Simulation summary

amorphous InGaZnO4, Ga atom (neighbours O at 1.83, 1.86, 1.86 and 1.87 Å; nearest metal Zn at 2.81 Å; 2.53 Å from the defect) at interstitial H (charge 0; as H on metal; nearest metals Zn at 2.0 Å, Ga at 2.3 Å, Ga at 2.5 Å, Zn at 2.6 Å and Zn at 2.7 Å) | LAK on r2SCAN geometries (remark: a learned potential made the glass; the structure isn't a minimum in HSE06; the isotropic part lacks core polarization; this form is never the stable one in HSE06) | isotropic hyperfine parameter for ⁶⁹Ga -31.5 MHz | smallest-magnitude principal value of the ⁶⁹Ga hyperfine tensor -30.3 MHz | ⁶⁹Ga hyperfine coupling A_yy (intermediate-magnitude principal value) -31.6 MHz | principal value of A(⁶⁹Ga) with the largest magnitude -32.6 MHz
amorphous Ga2O3, Ga atom (neighbours O at 1.87, 1.92 and 1.94 Å; nearest metal Ga at 2.88 Å; 1.91 Å from the defect) with the most spin in its sphere at an O vacancy (charge +1; the missing O was bonded to 2 Ga; nearest metals Ga at 1.7 Å, Ga at 1.9 Å, Ga at 3.0 Å, Ga at 3.5 Å and Ga at 3.6 Å) | DFT-r2SCAN (remark: not checked against measurements; a learned potential made the glass; this method's Ga and In couplings were 30 to 70% too small in two measured radicals; the isotropic part lacks core polarization; this form is never the stable one in HSE06) | isotropic hyperfine parameter for ⁶⁹Ga 2947 MHz | smallest-magnitude principal value of the ⁶⁹Ga hyperfine tensor 2874 MHz | ⁶⁹Ga hyperfine coupling A_yy (intermediate-magnitude principal value) 2875 MHz | principal value of A(⁶⁹Ga) with the largest magnitude 3093 MHz